First-principles data

formula & space group & theory & result \\
\hline
Al₄Ga₃P₇ & R3m & PBEsol & calculated energy gap 1.4 eV \\
NbCsNa₂O₄ & I-42m & PET-OMAD-S (machine-learned potential) & V/N 18 Å^3/atom \\